NbO5V (space group P4/n, no. 85)
functional: Boltzmann equation in r2SCAN+U+rVV10
share of the lattice thermal conductivity that is tunnelling between modes in r2SCAN+U with dispersion forces at 300 K: 6.91 %
lattice thermal conductivity along the least conductive direction at 300 K (dispersion-corrected r2SCAN+U): 3.98 W/(m K)
phonon thermal conductivity anisotropy factor at 300 K (most over least conductive direction, vdW-corrected r2SCAN+U): 1.6
average phonon linewidth-to-frequency ratio at 300 K from r2SCAN+U+vdW: 2.2 %
orientation-averaged phonon thermal conductivity at 300 K calculated with vdW-corrected r²SCAN+U: 5.57 W/(m K)